DFT results

Formula & System & Method & Remark & Result \\
\hline
conversion of surface-bound Al(CH$_{3}$)$_{3}$ and MoO$_{2}$Cl$_{2}$ into surface-bound Al(CH$_{3}$)$_{3}$Cl and MoO$_{2}$Cl on Mo(110) & - & rev-vdW-DF2 & this method puts whole depositions too far uphill; a pose with a barely broken bond is lower & reaction energy E$_{rxn}$, non-interacting separate adsorbates 0.82 eV \\
the reaction CH3CC* → CH2CC* + H* on Cu(111) & - & optB88-vdW//rev-vdW-DF2 & not checked against measurements & reaction energy E$_{rxn}$, non-interacting separate adsorbates 0.76 eV \\
the reaction CCO* → CO* + C* on Rh(211) & - & rev-vdW-DF2 & not checked against measurements & reaction energy E$_{rxn}$, non-interacting separate adsorbates -0.96 eV \\
reaction RuO(PhEt)* → RuO* + PhEt* on Ru(10-15) & PhEt: ethylbenzene & r2SCAN+rVV10//rev-vdW-DF2 & this method puts whole depositions too far uphill & reaction energy E$_{rxn}$, non-interacting separate adsorbates -0.44 eV \\
reaction CHNH* → CH* + NH* on Si/Ti-terminated C54-TiSi2(131) (axes a < b < c) & - & optB88-vdW//rev-vdW-DF2 & not checked against measurements & reaction energy E$_{rxn}$, non-interacting separate adsorbates -1.12 eV \\
bare TiN(100) & reaction [C4H7O]* + HfCl4 → Cl* + [C4H7O]HfCl3* at a full inhibitor layer of butanal (bound by butanal → C4H7O* + ½ H2; 5.6 per nm²), less one molecule per cell,, 1.78 nm² cell & rev-vdW-DF2//r2SCAN+rVV10 & not checked against measurements; in the adsorbed product the ligand only bridges to the surface & reaction energy before product desorption, relative to the separated reactants -1.59 eV \\
hydrogenated amorphous silicon carbonitride (SiCN:H) with 21% H (modelled as Si46N32C26H28) & reaction Si-N + HF → Si-F + H-N of one molecule with one Si-N bond, mean over 2 typical bonds & rev-vdW-DF2 on r2SCAN+rVV10 geometries & the same calculation in r2SCAN+rVV10 missed its lab check on reaction energies; the glass is a bond-switching model; this glass's gap and easiest reactions may be those of defects; many such bonds gave no path; at some sites the attacked bond doesn't fully break & overall reaction energy from the free gas molecule and guest-free glass to the product (negative if downhill) 0.34 eV \\
reaction Hf(N(CH3)2)3N* → Hf(N(CH3)2)3* + N* on Hf/N-terminated HfN(100) & - & r2SCAN+rVV10//rev-vdW-DF2 & this method puts whole depositions too far uphill; the program warned about an electronic state & reaction energy E$_{rxn}$, non-interacting separate adsorbates 2.65 eV \\
the reaction SiHN(C(CH3)(NCH3))(CH3)* → Me-amd* + SiH* on Si-terminated MnP-type RhSi(011) (axes b < a < c) & Me-amd: N,N'-dimethylacetamidinate & rev-vdW-DF2 & not checked against measurements & reaction energy E$_{rxn}$, non-interacting separate adsorbates 0.37 eV \\
methylated a-SiO$_{2}$ (SiOCH model) with 2.8 Si-CH$_{3}$ and 1.4 OH per nm² & reaction O-H* + Mo(PhEt)2 → O-Mo(PhEt)(PhEt·H)* (Mo(PhEt)2 = bis(ethylbenzene)molybdenum), 1.45 nm² cell & rev-vdW-DF2//r2SCAN+rVV10 & not checked against measurements; one patch of a glass that a learned potential made; the slab may have a lower form & reaction energy before product desorption, relative to the separated reactants -0.47 eV \\
the reaction chain-C6* → CCCCC* + C* on Si-terminated TaSi2(10-12) & chain-C6: a chain of bare carbon atoms & optB88-vdW//rev-vdW-DF2 & not checked against measurements; the surface itself rearranges & reaction energy E$_{rxn}$, non-interacting separate adsorbates 0.89 eV \\
CH$_{3}$C(O)CHC(CH$_{2}$)O(a) → CH$_{3}$C(O)CHC(CH)O(a) + H(a) on the Si-terminated (111) face of CoSi$_{2}$ & - & RPBE//rev-vdW-DF2 & not checked against measurements & reaction energy E$_{rxn}$, non-interacting separate adsorbates 0.07 eV \\
reaction between adsorbed NH$_{3}$ and one iodine adatom yielding surface-bound NH$_{2}$ and HI on the Si-terminated (011) face of IrSi (axes chosen so that b < a < c) & - & r2SCAN+rVV10//rev-vdW-DF2 & not checked against measurements & reaction energy E$_{rxn}$, non-interacting separate adsorbates 1.52 eV \\
splitting of AlH(CH$_{3}$)Br* into AlHBr* and CH$_{3}$* on Al-terminated γ-TiAl(110) & - & r2SCAN+rVV10//rev-vdW-DF2 & this method puts whole depositions too far uphill; the slab's lower magnetic state isn't used & reaction energy E$_{rxn}$, non-interacting separate adsorbates 0.44 eV \\
pristine Pt(111) surface & etch step Cl2(g) → Cl (on 1 Pt) + Cl (on 3 Pt) (Cl2 breaking its Cl-Cl bond), 1.07 nm² cell & r2SCAN+rVV10 & not checked against measurements; its electronic state is in doubt & reaction energy from the separated reactants to the product -3.09 eV \\
Si(100)-(2×1):H with one H per dimer atom & reaction Si-H* + Si2Cl6 → Si-Si(SiCl3)Cl2* + HCl, 1.18 nm² cell & optB88-vdW//r2SCAN+rVV10 & not checked against measurements & reaction energy before product desorption, relative to the separated reactants 0.16 eV; reaction energy from the separated reactants to the separated products 0.19 eV; energy of desorption of the volatile product 0.02 eV \\
amorphous Si3N4 with 4.3 NH2 and 4.3 NH per nm² & reaction Mo(CO)6 → Mo(CO)5* + CO at a full inhibitor layer of butyltrihydroxysilane (bound by Si(nBu)(OH)3 + NH2* → SiC4H11O3* + NH3; 3.4 per nm²), less one molecule per cell,, 1.16 nm² cell & r2SCAN+rVV10 & not checked against measurements; its edge-sharing tetrahedra may be unusually reactive; one patch of a glass that a learned potential made; the reference layer relaxed to a lower form; the slab has a lower form & reaction energy before product desorption, relative to the separated reactants 0.73 eV; reaction energy from the separated reactants to the separated products 0.62 eV \\
loss of one H atom from adsorbed CH$_{3}$CHCH to the W(110) surface, leaving CH$_{3}$CCH* and H* & - & rev-vdW-DF2 & not checked against measurements & reaction energy E$_{rxn}$, non-interacting separate adsorbates -1.36 eV \\
SiI$_{2}$* dissociation to SiI* + I* on Si-terminated PtSi(011) (cell axes ordered b < a < c) & - & optB88-vdW//rev-vdW-DF2 & not checked against measurements & reaction energy E$_{rxn}$, non-interacting separate adsorbates -0.48 eV \\
decomposition of an adsorbed C6 chain to adsorbed CCCC and adsorbed C2 on aluminum-terminated Al$_{3}$Ta(110) & chain-C6: a chain of bare carbon atoms & optB88-vdW//rev-vdW-DF2 & not checked against measurements & reaction energy E$_{rxn}$, non-interacting separate adsorbates 0.28 eV \\
native oxide of molybdenum, modeled as amorphous MoO$_{3}$ with 4.1 OH per nm² & reaction Si(nPr)(OMe)3 → Si(nPr)(OMe)2* + OMe* (Si(nPr)(OMe)3 = trimethoxy(propyl)silane), 1.46 nm² cell & HSE06-D3(BJ)//r2SCAN+rVV10 & not checked against measurements; one patch of a glass that a learned potential made & reaction energy before product desorption, relative to the separated reactants -1.39 eV \\
surface reaction cyclo[CH(SiI$_{3}$)CHCHCHCH](ads) → Cp(ads) + SiI$_{3}$(ads) on tetragonal MoSi$_{2}$(112) with Si termination & - & rev-vdW-DF2 & not checked against measurements; the surface itself rearranges & reaction energy E$_{rxn}$, non-interacting separate adsorbates -0.28 eV \\
organosilicate glass (SiCOH) with 25% of its bridges as Si-CH$_{2}$-Si (Si$_{32}$C$_{16}$O$_{48}$H$_{32}$ model) & reaction Si-C + NH3 → Si-NH2 + H-C of one molecule with one Si-C bond, at one 1.88 Å bond picked for a low transition state, with the attacked Si bonded to 1 O and 3 C, and the leaving C to 2 H and 2 Si at angles of 103°, 112° and 120° to the bond & r2SCAN on r2SCAN+rVV10 geometries & the same calculation in r2SCAN+rVV10 missed its lab check on reaction energies; the glass is a bond-switching model & overall reaction energy from the free gas molecule and guest-free glass to the product (negative if downhill) -0.20 eV \\
amorphous InGaZnO$_{4}$ surface bearing 6.9 OH groups per nm² & reaction HfCl4 → HfCl4* (between the inhibitors) at a full inhibitor layer of (dimethylamino)trimethylsilane (bound by SiMe3(NMe2) + H* → SiC3H9* + C2H7N; 3.4 per nm²), less one molecule per cell,, 1.16 nm² cell & rev-vdW-DF2//r2SCAN+rVV10 & not checked against measurements; one patch of a glass that a learned potential made; the slab has a lower form & reaction energy before product desorption, relative to the separated reactants -1.78 eV \\
bare AlN(10$\bar{1}$0) & reaction Ga (adatom) + Al (top layer) → Ga (top layer) + Al (adatom) (an adatom's exchange into the top layer), 1.23 nm² cell & ωB97M-V//r2SCAN+rVV10 & not checked against measurements & E$_{rxn}$ 1.88 eV; best-site reaction energy to the product, among the sites sampled 1.56 eV \\
hydroxylated monoclinic ZrO2(-111), with 4.5 bridging OH per nm² & reaction O-H* + Hf(MeCp)2Me2 → O-Hf(MeCp)Me2* + MeCpH (Hf(MeCp)2Me2 = dimethylbis(methylcyclopentadienyl)hafnium), 1.33 nm² cell & r2SCAN+rVV10 & not checked against measurements & reaction energy before product desorption, relative to the separated reactants -1.32 eV; reaction energy from the separated reactants to the separated products -0.56 eV; annealed-surface reaction energy, separated reactants to separated products -1.07 eV; energy of desorption of the volatile product 0.76 eV \\
surface reaction H$_{2}$* + I* → HI* + H* on the Al/Sc-terminated Al$_{3}$Sc(111) surface & - & optB88-vdW//rev-vdW-DF2 & not checked against measurements & reaction energy E$_{rxn}$, non-interacting separate adsorbates 1.25 eV \\
Al(111) with a terrace I density of 3.6 per nm² & etch step *AlI2 + *I → AlI3(g) (the Al is an adatom, and takes I from the terrace), 1.10 nm² cell & rev-vdW-DF2//r2SCAN+rVV10 & not checked against measurements; another form of the site takes a further ligand with no barrier & net reaction energy after product desorption 1.55 eV; surface reaction energy before product desorption -0.32 eV \\
Al(CH$_{2}$CHCH$_{2}$)I$_{2}$(a) → Al(CH$_{2}$CHCH$_{2}$)I(a) + I(a) on NiAl(110)-Al/Ni & - & optB88-vdW//rev-vdW-DF2 & this method puts whole depositions too far uphill; a bond is so stretched that an adsorbate may be little more than its pieces & reaction energy E$_{rxn}$, non-interacting separate adsorbates -0.05 eV \\
cyclo[C(CH$_{2}$CH$_{3}$)(SiCl$_{3}$)CHCHCHCH]* → cyclo[C(CH$_{2}$CH$_{3}$)(SiCl$_{2}$)CHCHCHCH]* + Cl* on Ru/Si-terminated CsCl-type RuSi(110) & - & rev-vdW-DF2 & not checked against measurements & reaction energy E$_{rxn}$, non-interacting separate adsorbates -1.12 eV \\
Si$_{0.5}$Ge$_{0.5}$(100)-(2×1) with its dimer atoms each bearing one H & etch step Cl2(g) → Cl (on a further Si) + Cl (on a further Si), with the surface's Ge-Si and Ge-Si parted (the first reaction of Cl2 near the Ge-Ge back bond of (*Ge)2(*SiH)GeH), 1.22 nm² cell & RPBE//r2SCAN+rVV10 & not checked against measurements; one random arrangement of the alloy; the path was followed in a higher electronic state & reaction energy from the separated reactants to the product -0.64 eV \\
amorphous Al$_{2}$O$_{3}$ surface bearing 7.2 OH groups per nm² & reaction WF6 → WF5* + F* at a full inhibitor layer of acetic acid (bound by AcOH + OH* → C2H3O2* + H2O; 5.4 per nm²), 1.11 nm² cell & HSE06-D3(BJ)//r2SCAN+rVV10 & not checked against measurements; one patch of a glass that a learned potential made; other bonds change too; the reference layer relaxed to a lower form; the slab has a lower form & reaction energy before product desorption, relative to the separated reactants 0.30 eV \\